Calculated properties

According to vdW-DF-C09, AuCu4 [I4/mmm] (remark: doubtful: it includes the strain energy of another functional's geometry) has a formation energy of 0.0 eV/atom. According to AM05, Ti4Pd4Cu4Ga2AlIn [I-42m] (remark: doubtful: it includes the strain energy of another functional's geometry) has a formation energy of -0.5 eV/atom. According to r2SCAN+D3(BJ), C10H8BrSb3O2 [P21/m] has a formation energy of 0.2 eV/atom. According to HSE, InTlF6 [P3] has a formation energy of -2.3 eV/atom. According to MS-PBEl, La5LuAs6 [C2/m] (remark: doubtful: it includes the strain energy of another functional's geometry) has a formation energy of -1.6 eV/atom. According to MACE-MPA-0 (machine-learned potential), MnCoBi3 [Cmmm] has a formation energy of 0.1 eV/atom. According to MS2, ZnAl4As4S [R3m] (remark: doubtful: it includes the strain energy of another functional's geometry) has a formation energy of -0.6 eV/atom. At the r²SCAN level, TaFeIrNi [Pmmm] shows a formation energy of -0.4 eV/atom.